First-principles data

the (110) AgPd2Hf surface (P4/mmm) (7.2 Å slab) was studied in PBEsol, where its surface formation energy equals 1.5 J/m2.